[r2SCAN meta-GGA] Ru substituting for Al at the Σ9 (221)[1-10] symmetric tilt grain boundary in CsCl-type RuAl, one antisite atom per 0.80 nm² (remark: not checked against measurements): ΔE_seg for the lowest-energy segregation site, bulk RuAl substitutional reference (negative = attractive) = -0.22 eV
[r2SCAN meta-GGA] sulfur on Al sites in the RuAl(110) / Ti-terminated TiN(111) coincidence interface, substituting for Al 1.5 Å from the interface plane, one solute atom per 1.64 nm², matched at 13:21 surface cells, rotated by 11.3°, TiN strained by 1.7% and -1.2% (remark: not checked against measurements; an idealized interface, with no sites tried inside the TiN): solute segregation energy, referenced to a substitutional site in bulk RuAl (negative values favour segregation) = -1.19 eV
[r2SCAN meta-GGA] Cu substituting for Ru at the metastable form of the coincidence interface of RuAl(110) with O-terminated α-quartz SiO2(0001), substituting for Ru 2.6 Å from the interface plane, one solute atom per 1.26 nm², matched at 10:6 surface cells, rotated by 0°, SiO2 strained by 1.1% and -1% (remark: not checked against measurements; an idealized interface, with no sites tried inside the SiO2; the partner has distorted; the clean interface may be only metastable; the host has moments that may be an artifact; the interface was relaxed in a higher electronic state): solute segregation energy, referenced to a substitutional site in bulk RuAl (negative values favour segregation) = -0.15 eV